Within DFT-PBEsol, TiPd2O6 (P-31m, trigonal) (remark: doubtful) is found to have a hole effective mass (harmonic mean over directions) of 1.101 m0.
Ni3AuN (Pm-3m, cubic) was studied in DFT-r2SCAN, where its density of electronic states g(E) within roughly 0.4 eV on either side of the Fermi level equals 1.098 states/eV per atom.